DFT results

Within LC-ωPBE, GeSi$_{13}$ (No. 160) is found to have a calculated band gap of 5.2 eV.